Compound	System	Theory	Remark	Energy of the segregated solute minus that of the solute on a substitutional site in bulk Rh [eV]
Zn impurity at the Σ5 (210)[001] symmetric tilt grain boundary in face-centered cubic Rh	one Rh atom replaced by solute per 0.81 nm² of GB, 3.7 Å from the boundary plane	r²SCAN	this method missed its lab check	-0.10